{"compound": "ordered Ta0.5Nb1.5S5", "space_group": "P1, No. 1", "method": "HSE06 hybrid DFT", "calculated band gap E_g [eV]": 0.9}
{"compound": "MoSSe", "space_group": "R3m, No. 160", "method": "MACE-MPA-0+D3(BJ) (machine-learned potential)", "cell volume per atom [Å^3/atom]": 19}